DFT results

Within r²SCAN+U+rVV10, Fe₇Sb₁₀O₁₈Br₈ (P1̄, #2) is found to have an elastic constant (C44) of 22.0 GPa, an elastic constant (C55) of 23.8 GPa, an elastic constant (C66) of 23.7 GPa, an elastic constant (C14) of -11.1 GPa, an elastic constant (C15) of -14.5 GPa and an elastic constant (C16) of 5.5 GPa.
Cs₂Rb₃IO₆ (C2/m, #12) was studied in r2SCAN meta-GGA, where its elastic constant (C11) equals 67.5 GPa, its elastic constant (C12) equals 31.4 GPa, its elastic constant (C13) equals 23.2 GPa, its elastic constant (C22) equals 67.0 GPa, its elastic constant (C23) equals 13.2 GPa and its elastic constant (C33) equals 80.3 GPa.